formula, space group, system, method, unit-cell edge length a [Å], b-axis length [Å], c [Å], mean distance between the dopant and its 5 nearest neighbours [Å], change in average atomic volume [%]
PtAgO2, C2/m, "substitutional iridium impurity at the platinum site (Ir_Pt), site fraction 1/6", r²SCAN, 10.61, 3.086, 6.458, 2.046, -0.025